Calculated properties

1. RhAl(110) / SiO2(0001) α-quartz (O-terminated) coincidence interface containing interstitial B, 1.25 nm² of interface per solute atom, surface cell ratio 10:6, relative rotation 0°, residual SiO2 strain 0.9% / -1.1%: PBEsol (remark: not checked against measurements; an idealized interface, with no sites tried inside the SiO2; the partner has distorted; a lower structure may exist) ΔE_seg for the preferred segregation site, vs an interstitial site in bulk RhAl (<0 = bound) -4.70 eV
2. interstitial H at the Σ3 (112)[1-10] symmetric tilt grain boundary in RhAl with the CsCl structure, one solute per 0.87 nm² of boundary area: PBEsol (remark: not checked against measurements) ΔE_seg for the preferred segregation site, vs an interstitial site in bulk RhAl (<0 = bound) -0.97 eV